DFT results

BEEF-vdW gives B8 BaO a modulus of rigidity (Hill average) of 27.49 GPa, a Hill Young's modulus E$_H$ of 72.33 GPa, a C$_{11}$ of 104.6 GPa, a C$_{12}$ of 57.17 GPa and a C$_{13}$ of 26.68 GPa. Measurements on BaO (rock salt, Fm-3m) find a shear modulus of 35.55 GPa (single crystal, 298 K, Hill average from single-crystal constants, ultrasonic pulse).

PET-OMat-S (machine-learned potential) predicts that Cd3 Hg1 S2 Se2 in R3m has a modulus of rigidity (Hill average) of 16.08 GPa, a Hill Young's modulus E$_H$ of 43.37 GPa, a C$_{11}$ of 73.78 GPa, a C$_{12}$ of 36.00 GPa, a C$_{13}$ of 32.52 GPa and a C$_{33}$ of 78.97 GPa.

PET-OMat-S (machine-learned potential) predicts that Cl6 Co1 K1 Y1 in P312 has a modulus of rigidity (Hill average) of 7.14 GPa, a Hill Young's modulus E$_H$ of 18.65 GPa, a C$_{11}$ of 36.52 GPa, a C$_{12}$ of 15.94 GPa, a C$_{13}$ of 10.46 GPa and a C$_{33}$ of 15.15 GPa.

PET-OMat-S (machine-learned potential) predicts that Mn1 Ni2 Pt1 W2 in P4mm (remark: not the ground state) has a modulus of rigidity (Hill average) of 68.90 GPa, a Hill Young's modulus E$_H$ of 153.1 GPa, a C$_{11}$ of 254.7 GPa, a C$_{12}$ of -16.59 GPa, a C$_{13}$ of 8.48 GPa and a C$_{33}$ of 111.9 GPa.

r2SCAN+D3(BJ) predicts that F in P21/c (remark: doubtful: it relaxed to a cell whose proportions differ from the given one's by over 8%) has a modulus of rigidity (Hill average) of 5.17 GPa, a Hill Young's modulus E$_H$ of 13.54 GPa and a ν$_H$ of 0.310.

SevenNet-l3i5 (machine-learned potential) gives ZrTi4Co in P4/mmm a modulus of rigidity (Hill average) of 23.13 GPa, a Hill Young's modulus E$_H$ of 65.58 GPa, a C$_{11}$ of 174.5 GPa, a C$_{12}$ of 122.2 GPa, a C$_{13}$ of 120.0 GPa and a C$_{33}$ of 139.3 GPa.

PET-OMat-S (machine-learned potential) gives Au1 La4 Pt3 in Pmm2 a modulus of rigidity (Hill average) of 17.38 GPa, a Hill Young's modulus E$_H$ of 48.50 GPa, a ν$_H$ of 0.395, a polycrystalline longitudinal sound velocity of 3.072 km/s, a speed of sound (shear waves, polycrystal) of 1.279 km/s and a θ$_D$^el of 145.2 K.

PET-OMAD-S (machine-learned potential) gives As1 Nb6 P3 Sc2 in Amm2 a modulus of rigidity (Hill average) of 45.77 GPa, a Hill Young's modulus E$_H$ of 125.4 GPa, a ν$_H$ of 0.370, a polycrystalline longitudinal sound velocity of 5.679 km/s, a speed of sound (shear waves, polycrystal) of 2.582 km/s and a θ$_D$^el of 340.9 K.

PET-OMat-S (machine-learned potential) predicts that Ag2 Cu3 Ru4 in Imm2 has a modulus of rigidity (Hill average) of 41.54 GPa, a Hill Young's modulus E$_H$ of 114.3 GPa, a ν$_H$ of 0.376, a polycrystalline longitudinal sound velocity of 4.439 km/s, a speed of sound (shear waves, polycrystal) of 1.977 km/s and a θ$_D$^el of 275.1 K.

DFT (PBEsol) gives Ga7As4Sb3 in R3 a modulus of rigidity (Hill average) of 36.98 GPa, a Hill Young's modulus E$_H$ of 92.17 GPa, a C$_{11}$ of 115.8 GPa, a C$_{12}$ of 36.31 GPa and a C$_{13}$ of 29.35 GPa.

DFT (PBEsol) gives AlPS2Se2 in P1 a modulus of rigidity (Hill average) of 14.70 GPa, a Hill Young's modulus E$_H$ of 36.22 GPa, a ν$_H$ of 0.232, a polycrystalline longitudinal sound velocity of 3.594 km/s and a speed of sound (shear waves, polycrystal) of 2.123 km/s.

SevenNet-0 (machine-learned potential) gives Mo3 Pd1 in Pm-3n (fixed Nb$_3$Pd cell) a modulus of rigidity (Hill average) of 22.91 GPa, a Hill Young's modulus E$_H$ of 65.40 GPa, a C$_{11}$ of 255.0 GPa, a C$_{12}$ of 97.10 GPa, a C$_{44}$ of 6.53 GPa and a ν$_H$ of 0.427.

MACE-MPA-0 (machine-learned potential) gives Cu5 Ru3 Ta8 in P4mm a modulus of rigidity (Hill average) of 61.45 GPa, a Hill Young's modulus E$_H$ of 167.2 GPa, a C$_{11}$ of 306.3 GPa, a C$_{12}$ of 127.4 GPa, a C$_{13}$ of 159.9 GPa and a C$_{33}$ of 284.3 GPa.

DFT (PBEsol) gives Cd4SeSPo2 in Ama2 a modulus of rigidity (Hill average) of 12.44 GPa, a Hill Young's modulus E$_H$ of 34.11 GPa, an ω$_{max}$(Γ) of the simulation cell of 263.3 cm^-1, an energy relative to the ordered I-4 structure of 10.42 meV atom⁻¹, a ν$_H$ of 0.371 and a polycrystalline longitudinal sound velocity of 3.066 km/s.

SevenNet-l3i5 (machine-learned potential) gives Hg2 S1 Te3 Zn2 in R3m a modulus of rigidity (Hill average) of 15.19 GPa, a Hill Young's modulus E$_H$ of 40.54 GPa, a C$_{11}$ of 64.56 GPa, a C$_{12}$ of 30.09 GPa, a C$_{13}$ of 25.67 GPa and a C$_{33}$ of 74.44 GPa.

PET-OMAD-S (machine-learned potential) predicts that Ag2 Pt1 Zn2 in Cm has a modulus of rigidity (Hill average) of 24.98 GPa, a Hill Young's modulus E$_H$ of 70.53 GPa, a ν$_H$ of 0.412, a polycrystalline longitudinal sound velocity of 3.722 km/s, a speed of sound (shear waves, polycrystal) of 1.441 km/s and a θ$_D$^el of 197.5 K.

MACE-MPA-0 (machine-learned potential) predicts that MgBi2O6 in P-31m has a modulus of rigidity (Hill average) of 38.98 GPa, a Hill Young's modulus E$_H$ of 103.5 GPa, a C$_{11}$ of 190.9 GPa, a C$_{12}$ of 105.9 GPa, a C$_{13}$ of 59.16 GPa and a C$_{33}$ of 116.4 GPa.

r2SCAN+rVV10 predicts that O8 Pt1 Se2 in C2/m (fixed PtS$_2$O$_8$ cell) has a modulus of rigidity (Hill average) of 17.66 GPa, a Hill Young's modulus E$_H$ of 46.61 GPa and a ν$_H$ of 0.320.

SevenNet-0 (machine-learned potential) gives Tl2AsBi in I-42d a modulus of rigidity (Hill average) of 3.21 GPa, a Hill Young's modulus E$_H$ of 9.29 GPa, a C$_{11}$ of 36.94 GPa, a C$_{12}$ of 36.15 GPa, a C$_{13}$ of 25.63 GPa and a C$_{33}$ of 33.01 GPa.

MACE-MPA-0 (machine-learned potential) predicts that MnAl2SnO6 in R3 has a modulus of rigidity (Hill average) of 83.29 GPa, a Hill Young's modulus E$_H$ of 216.9 GPa, a C$_{11}$ of 348.8 GPa, a C$_{12}$ of 165.3 GPa, a C$_{13}$ of 95.60 GPa and a C$_{33}$ of 266.7 GPa.

PET-OMat-S (machine-learned potential) gives Ni1 Ru4 in I4/mmm a modulus of rigidity (Hill average) of 138.8 GPa, a Hill Young's modulus E$_H$ of 352.7 GPa, a C$_{11}$ of 487.8 GPa, a C$_{12}$ of 84.73 GPa, a C$_{13}$ of 201.8 GPa and a C$_{33}$ of 350.9 GPa.

PET-OMat-S (machine-learned potential) gives Ir1 Ni2 Pt1 W2 in P4mm a modulus of rigidity (Hill average) of 106.3 GPa, a Hill Young's modulus E$_H$ of 280.0 GPa, a C$_{11}$ of 441.7 GPa, a C$_{12}$ of 142.1 GPa, a C$_{13}$ of 193.6 GPa and a C$_{33}$ of 353.1 GPa.

DFT (PBEsol) gives YSc4GaN6 in P3m1 (on the lattice of YSc4InN6) a modulus of rigidity (Hill average) of 92.39 GPa, a Hill Young's modulus E$_H$ of 234.1 GPa, a C$_{11}$ of 335.2 GPa, a C$_{12}$ of 102.7 GPa and a C$_{13}$ of 65.10 GPa.

MACE-MPA-0 (machine-learned potential) gives NiAgRu3 in Cm a modulus of rigidity (Hill average) of 86.35 GPa, a Hill Young's modulus E$_H$ of 225.8 GPa, a ν$_H$ of 0.308, a polycrystalline longitudinal sound velocity of 5.297 km/s, a speed of sound (shear waves, polycrystal) of 2.792 km/s and a θ$_D$^el of 384.8 K.

SevenNet-l3i5 (machine-learned potential) gives MoCr3Al2C2 in P3m1 a modulus of rigidity (Hill average) of 66.41 GPa, a Hill Young's modulus E$_H$ of 175.7 GPa, a C$_{11}$ of 251.9 GPa, a C$_{12}$ of 126.3 GPa, a C$_{13}$ of 116.7 GPa and a C$_{33}$ of 262.2 GPa.

BEEF-vdW gives Na5PO4Te in P4/nmm a modulus of rigidity (Hill average) of 19.47 GPa, a Hill Young's modulus E$_H$ of 49.69 GPa, a C$_{11}$ of 56.91 GPa, a C$_{12}$ of 31.81 GPa and a C$_{13}$ of 27.39 GPa.

SevenNet-0 (machine-learned potential) gives C1 Mg1 Nb2 in R3m a modulus of rigidity (Hill average) of 37.21 GPa, a Hill Young's modulus E$_H$ of 100.4 GPa, a C$_{11}$ of 177.0 GPa, a C$_{12}$ of 81.48 GPa, a C$_{13}$ of 78.32 GPa and a C$_{33}$ of 169.6 GPa.

PET-MAD-S 1.6 (machine-learned potential) gives As2 O6 Ra1 in P-31m a modulus of rigidity (Hill average) of 54.90 GPa, a Hill Young's modulus E$_H$ of 140.6 GPa, a C$_{11}$ of 225.8 GPa, a C$_{12}$ of 80.49 GPa, a C$_{13}$ of 60.98 GPa and a C$_{33}$ of 137.3 GPa.

PET-OMat-S (machine-learned potential) predicts that Al4 Ca2 Ga3 Li1 in P-4m2 (fixed Ca$_2$CuGa$_3$Al$_4$ cell) has a modulus of rigidity (Hill average) of 35.76 GPa, a Hill Young's modulus E$_H$ of 89.07 GPa, a C$_{11}$ of 97.68 GPa, a C$_{12}$ of 34.20 GPa, a C$_{13}$ of 35.40 GPa and a C$_{33}$ of 122.4 GPa.

SevenNet-l3i5 (machine-learned potential) predicts that Cr1 I6 Na1 Rb2 in P-3m1 has a modulus of rigidity (Hill average) of 2.94 GPa, a Hill Young's modulus E$_H$ of 7.54 GPa, a C$_{11}$ of 12.93 GPa, a C$_{12}$ of 4.56 GPa, a C$_{13}$ of 1.44 GPa and a C$_{33}$ of 12.19 GPa.

SevenNet-l3i5 (machine-learned potential) predicts that Co2NiO3 in P-3m1 (remark: not the ground state; doubtful: it relaxed to a cell whose proportions differ from the given one's by over 8%) has a modulus of rigidity (Hill average) of 56.80 GPa, a Hill Young's modulus E$_H$ of 149.8 GPa, a C$_{11}$ of 223.5 GPa, a C$_{12}$ of 102.3 GPa, a C$_{13}$ of 93.04 GPa and a C$_{33}$ of 216.2 GPa.

MACE-MPA-0 (machine-learned potential) predicts that Cd5OSe4 in I-4m2 has a modulus of rigidity (Hill average) of 12.81 GPa, a Hill Young's modulus E$_H$ of 35.15 GPa, a C$_{11}$ of 72.25 GPa, a C$_{12}$ of 28.85 GPa, a C$_{13}$ of 40.45 GPa and a C$_{33}$ of 49.86 GPa.